Crystal & Symmetry & Case & Method & Remark & Result \\
\hline
monoclinic Mn2CoAl3 & C2/m, monoclinic & - & r2SCAN & - & net moment 0.00 μB/atom \\
La2BeGeSiB & P63mc & (11-28) surface & PBEsol & - & surface energy 1.37 J/m2 \\
Cu2MnCl4 & I-42m & - & HSE06 & the magnetic order is undecided & largest atomic moment 4.36 μB; magnetisation 0.35 T; lead of parallel spins over the best other order 0.0 meV per magnetic atom \\
monoclinic SrSnGeO5 & C2/c, monoclinic & - & r2SCAN & - & density 5.50 g/cm³; cohesive energy 5.19 eV/atom \\
Ba3Ir2O9 & R-3m & - & HSE06 & - & calculated least direct gap 1.97 eV \\
trigonal SrCaAu2As2 & P-3m1, trigonal & - & r2SCAN & - & volume 23.5 Å³/atom \\
monoclinic ZrTcO4 & P2/c, monoclinic & - & r2SCAN & - & volume 11.8 Å³/atom \\
trigonal Mn4SiB(01-12) & P3m1, trigonal & - & r2SCAN & - & surface energy 1.52 J/m2 \\